Computed values

- ABC-type thermal ALD of PtSi (A = PtF₆, B = Si₂Cl₆, C = H₂) on Si-terminated PtSi(011) (cell axes b < a < c), doses: 10 Pa for 2 s then 100 Pa for 10 s then 100 Pa for 10 s, with 5 s purges: a mean-field microkinetic model on r²SCAN+rVV10//rev-vdW-DF2 (worse than guessing on published processes) (remark: this model missed its lab check; saturation is unsure, as dense layers rebuild the surface; no growth of PtSi; that may be false, as this functional puts deposition too far uphill; not yet steady; the outcome rests on a by-product's vapour pressure, which is very unsure; a gap in growth may be false, as a full layer can jam in the model) net growth per cycle (GPC) of Pt at 200 °C 0.00 atoms/nm², net growth per cycle (GPC) of Si at 200 °C 0.00 atoms/nm²